[r²SCAN] BaSr2CaZr2Ti2O12 (#160): mean atomic volume = 13.3 Å³/atom
[PET-OMat-S (machine-learned potential)] RuRh8 intermetallic (#139), (100) face, 8.0 Å film: specific surface energy = 2.35 J/m²
[optB88-vdW] TiPt2S3Se3 (#8), neutral Se antisite on the Pt site (next to 3 S and 3 Se), 27-atom cell, from the pure elements (remark: doubtful: it includes the strain energy of another functional's geometry): defect formation energy = 1.76 eV
[LDA] lanthanum bismuth telluride La3Bi2Te (#71): average DOS within approximately ±0.2 eV of the Fermi level = 0.347 states/eV per atom
[PET-OMat-S (machine-learned potential)] manganese cobalt silicide Mn3Co3Si2 (#160) (remark: without LO-TO splitting): highest phonon wavenumber at q = 0 (without LO–TO splitting) = 332 cm-1
[PBEsol] Si5C3 (#121), neutral C vacancy (site 1 of 2), 40-atom cell (remark: doubtful: the moment doesn't fit the electron count, so bands are partly filled on this k-mesh): M_tot per cell = 0.795 Bohr magnetons, maximum local spin moment = 0.034 Bohr magnetons
[DD-r2SCANH] MgCdTe2 (R3m), Ag substituting for Mg (site 1 of 2), 1 in 8 (remark: doubtful): M_tot per cell = 0.000 Bohr magnetons, maximum local spin moment = 0.000 Bohr magnetons
[PBEsol] NbPd2 intermetallic, (010) film, about 10 Å thick, with Ni for the outermost Pd: WF = 4.30 eV
[r²SCAN] Ti3Pt3GeSi2 (#44), substitutional Ta on the Ti site (site 1 of 2), 1 in 12: a-axis lattice constant = 4.174 Å, unit-cell parameter b = 12.52 Å, c lattice constant = 5.900 Å, average distance from the impurity site to the 4 nearest atoms = 2.564 Å, change in cell volume per atom = 0.430 %
[HISS] Sr2ZnPAs (Cmc21), (110) surface, 12.2 Å film: ionization energy = 3.08 eV
[LDA] Ga5PSb4 (Imm2), (100) surface, 6.3 Å film (remark: doubtful: it includes the strain energy of another functional's geometry): specific surface energy = 0.70 J/m²
[r²SCAN] Hf4AgPd3Cu4 intermetallic (#107): polycrystalline longitudinal sound velocity = 4.402 km/s, aggregate shear-wave velocity V_S = 2.163 km/s, Θ_D (elastic) = 286.6 K
[r2SCAN0] lithium copper silver chloride LiCuAg2Cl4 (#121): threshold energy for strong absorption (10 per micrometer) = 5.569 eV, reflectance at 589 nm = 7.688 %, n(589 nm) = 1.767, extinction coefficient k at 589 nm = 0.000, n(193 nm) = 1.955, extinction coefficient k at 193 nm = 0.171
[PBEsol] ZrTa3V8 intermetallic (#156), neutral vanadium vacancy (site 1 of 4), 36-atom cell: average DOS within approximately ±0.4 eV of the Fermi level = 1.178 states/eV per atom
[vdW-DF2] Rb2GeClBr3 (#71), neutral Cl vacancy, 35-atom cell: computed largest spacing between adjacent energy levels near the Fermi level = 1.359 eV, computed energy separation between the highest filled and lowest empty states = 0.000 eV
[MGGAC] lanthanum silver tin selenide La3AgSnSe7 (#173), substitutional I on the Se site (site 2 of 3), 1 in 14: maximum local spin moment = 0.204 Bohr magnetons